Computed values

[r2SCAN meta-GGA] amorphous In-Ga-Zn oxide (In:Ga:Zn = 2:1:3), Ga atom (bonded to 4 O; 3.62 Å from the defect) at an O vacancy holding one H (charge +1; as H on metal; the missing O was bonded to 1 In, 1 Ga and 2 Zn; nearest metals Zn at 1.8 Å, Zn at 1.9 Å, In at 2.2 Å, Ga at 2.3 Å and Zn at 3.4 Å) (remark: such values missed their lab check; a learned potential made the glass): ⁷¹Ga NMR quadrupolar coupling parameter C_Q = 14.9 MHz, asymmetry ηQ of the quadrupole coupling tensor = 0.81
[r2SCAN meta-GGA] VN [P-6m2], Mo migration by the interstitial mechanism (remark: not checked against measurements; a lower path may be missing): Em in the (001) plane = 2.43 eV, upper limit on the migration energy for diffusion in all three dimensions = 3.18 eV, transition-state solution energy of Mo, highest saddle, vs. elemental bulk Mo = 13.15 eV, diffusion barrier between interstitial sites, excluding paths that rest on a host atom's site = 1.58 eV
[HSE06 hybrid DFT] 4H-SiC [P63mc], Mg-B pair (Mg(Si)–B(Si)), both defects at cubic (k) sites of the Si sublattice, net magnetic moment 1 μB at q = -2 and 0 μB at q = -3, not the lowest-energy form but a metastable one at q = -3 (remark: the pair isn't bound at some charges; such values missed their lab check): emission linewidth at 0 K for electron capture by the -2 charge state = 0.45 eV, full width at half maximum of the emission band at 0 K for hole capture at charge -3 = 0.42 eV
[r2SCAN meta-GGA] α-quartz SiO2 [P3221], Cu-Hf pair (Cu(i)–Hf(Si)), q = +1 (remark: such values missed their lab check): mean initial-state O 1s binding energy shift of 2 atoms at 1.5 Å from the defect centre, relative to the pristine crystal = 1.40 eV, mean initial-state O 1s binding energy shift of 2 atoms at 2.9 Å from the defect centre, relative to the pristine crystal = 0.53 eV, mean initial-state Si 2p binding energy shift of 2 atoms at 2.9 Å from the defect centre, relative to the pristine crystal = 0.76 eV, mean initial-state O 1s binding energy shift of 2 atoms at 3.3 Å from the defect centre, relative to the pristine crystal = 1.62 eV, initial-state O 1s BE shift vs. pristine bulk (one atom, 3.6 Å from defect center) = 0.80 eV, initial-state O 1s BE shift vs. pristine bulk (one atom, 3.7 Å from defect center) = 0.81 eV
[optB88-vdW on rev-vdW-DF2 geometries] W(110) (clean surface), ordered monolayer of the sulfonic acid C18H38O3S (R-SO3H → RSO3* + ½ H2, R = octadecyl), 4.04 molecules/nm², 2 per cell (remark: this kind of calculation missed its lab check; such changes were mostly too negative; noisy by about 0.05 eV; its size may be too small, as electrons may leak into the layer): coating-induced work function change = -3.28 eV
[r2SCAN+rVV10] initially bare Mo(211), after adsorbing 4.1 N per nm², 0.97 nm² cell (remark: a rebuilt layer, which a real surface needn't reach; r2SCAN+rVV10's magnetism here may be an artefact; this method missed its lab check on level shifts): work function = 4.37 eV, work-function difference, modified minus unmodified surface = 0.17 eV
[r2SCAN on HSE06 geometries] AlN, C-C pair (C(N)–C(N)), charge -1, spin 1/2, about Cs symmetry, nucleus: Al with 3 N at 1.90 to 1.91 Å and 1 C at 1.96 Å, 4.71 Å from the atom with the most spin (remark: the sign means little, as η is near 1): aluminum-27 nuclear quadrupole coupling eQV_zz/h = 1.33 MHz
[r2SCAN+rVV10] antipolar o-ZrO2 (Pbca) with 3.12% of cation sites occupied by Sr and 6.25% by Ta, zero stress, one Zr29Ta2SrO64 special quasirandom structure (SQS): effective number of nearest neighbors of O = 3.4, mean bond distance of O to its bonded neighbours = 2.141 Å